Computed values

substrate-free HfO2 film with a thickness of 5 cation layers, cut parallel to the (111) plane of the polar Pca21 crystal, polar axis c, 1×2 cell, with 1 × (F⁻ added on the positive face and O replaced by F on the negative face) per 90 Å² cell | one-shot HSE06 on r²SCAN+rVV10 orbitals and geometries (remark: this method missed its lab check; the k-mesh can miss a band edge) | ionisation energy from the bulk band edge (polarisation's positive face) 7.97 eV | ionization energy from the bulk VBM at the negative polar surface 8.68 eV